{"formula": "Ti3CrCN3", "sg": "R3m", "case": "neutral N-on-C antisite, 32-atom cell", "xc": "r2SCAN", "DOS within ~0.4 eV of EF [states/eV per atom]": 0.307, "spin polarization P close to the Fermi level [%]": -19.09, "net spin magnetisation per cell [μB]": 9.119, "largest on-site spin moment [μB]": 2.540}
{"formula": "AgCu2I2Br2", "sg": "Cmm2", "xc": "optB86b-vdW", "DOS within ~0.4 eV of EF [states/eV per atom]": 0.813}
{"formula": "intermetallic Sr2Zn4InAl3", "sg": "C222", "xc": "mBEEF", "DOS within ~0.4 eV of EF [states/eV per atom]": 0.363}
{"formula": "hexagonal SnTi3", "case": "gallium-on-tin substitution (Ga_Sn), on 1 of 6 sublattice sites", "xc": "r2SCAN+D3(BJ)-ATM", "DOS within ~0.4 eV of EF [states/eV per atom]": 1.036}
{"formula": "Pt5Se8Te2", "sg": "P3m1", "case": "antimony-on-selenium substitution (Sb_Se) (site 5 of 8), on 1 of 24 sublattice sites", "xc": "MS-PBEl", "DOS within ~0.4 eV of EF [states/eV per atom]": 0.282}
{"formula": "CrInFBr2", "sg": "P4/mmm", "xc": "OFR2", "DOS within ~0.4 eV of EF [states/eV per atom]": 0.160, "spin polarization P close to the Fermi level [%]": 98.85, "largest on-site spin moment [μB]": 3.722}
{"formula": "intermetallic TaPd2", "sg": "Immm", "case": "lead-on-tantalum substitution (Pb_Ta), on 1 of 9 sublattice sites", "xc": "r2SCAN+SOC", "DOS within ~0.4 eV of EF [states/eV per atom]": 0.555}
{"formula": "Mn3Co2Te6", "sg": "R-3", "xc": "TM", "remark": "doubtful", "DOS within ~0.4 eV of EF [states/eV per atom]": 0.638, "spin polarization P close to the Fermi level [%]": 3.70, "largest on-site spin moment [μB]": 3.377}
{"formula": "zirconium tungsten molybdenum sulfide (ZrWMo2S8)", "sg": "P-6m2", "xc": "HISS+SOC", "DOS within ~0.4 eV of EF [states/eV per atom]": 0.095}
{"formula": "intermetallic MgHf5Ni6", "sg": "Immm", "xc": "r2SCAN", "DOS within ~0.4 eV of EF [states/eV per atom]": 0.667}
{"formula": "paramontroseite vanadium dioxide", "xc": "rSCAN", "DOS within ~0.4 eV of EF [states/eV per atom]": 0.423, "spin polarization P close to the Fermi level [%]": 99.91, "largest on-site spin moment [μB]": 1.094}
{"formula": "intermetallic Ba2Pt5Ga4", "sg": "Fmmm", "case": "cadmium-on-gallium substitution (Cd_Ga), on 1 of 12 sublattice sites", "xc": "OFR2", "DOS within ~0.4 eV of EF [states/eV per atom]": 0.383}
{"formula": "intermetallic TaRuPtPd", "sg": "Pmmm", "xc": "r2SCAN", "DOS within ~0.4 eV of EF [states/eV per atom]": 0.560}
{"formula": "Co4Pt5Zn", "sg": "P4/mmm", "xc": "r2SCAN-L", "DOS within ~0.4 eV of EF [states/eV per atom]": 0.898, "spin polarization P close to the Fermi level [%]": -60.50, "largest on-site spin moment [μB]": 1.996}
{"formula": "LaHf2Ir2", "sg": "I4/mmm", "case": "neutral Ir vacancy, 25-atom cell", "xc": "PBEsol", "DOS within ~0.4 eV of EF [states/eV per atom]": 0.863}
{"formula": "D022 titanium trialuminide", "case": "palladium-on-aluminum substitution (Pd_Al) (site 2 of 2), on 1 of 27 sublattice sites", "xc": "rev-vdW-DF2", "DOS within ~0.4 eV of EF [states/eV per atom]": 0.552}
{"formula": "Ag2Al", "sg": "P4/nmm", "case": "Pt substituting for Ag (next to 12 Ag), 1 in 16", "xc": "r2SCAN", "remark": "doubtful", "DOS within ~0.4 eV of EF [states/eV per atom]": 0.356}
{"formula": "intermetallic IrPt6Ag", "sg": "P4/mmm", "xc": "HSE03", "DOS within ~0.4 eV of EF [states/eV per atom]": 0.960}
{"formula": "V3Ta3SiGe2", "sg": "P-62m", "xc": "LDA (VWN)", "DOS within ~0.4 eV of EF [states/eV per atom]": 0.927, "spin polarization P close to the Fermi level [%]": -3.89, "largest on-site spin moment [μB]": 0.520}
{"formula": "rhombohedral Sb", "sg": "R-3m", "xc": "MN15-L", "remark": "doubtful: the k-mesh, or the interpolation on it, may be too coarse", "DOS within ~0.4 eV of EF [states/eV per atom]": 0.143}
{"formula": "PtNi2CuAl4", "sg": "P4mm", "case": "Zn substituting for Al (next to 6 Al and 8 Ni), 1 in 16", "xc": "r2SCAN", "DOS within ~0.4 eV of EF [states/eV per atom]": 0.345}
{"formula": "zirconium nitride (Zr8N7)", "sg": "C2/m", "case": "neutral native nitrogen interstitial (N_i), 30-atom simulation cell", "xc": "HSE06", "DOS within ~0.4 eV of EF [states/eV per atom]": 0.287}
{"formula": "BaNi4O8", "sg": "R-3m", "xc": "MS-PBEl", "DOS within ~0.4 eV of EF [states/eV per atom]": 0.496, "spin polarization P close to the Fermi level [%]": 80.95, "largest on-site spin moment [μB]": 1.084}
{"formula": "Y2AsSb", "sg": "R-3m", "case": "lead-on-yttrium substitution (Pb_Y), on 1 of 14 sublattice sites", "xc": "r2SCAN", "DOS within ~0.4 eV of EF [states/eV per atom]": 0.204}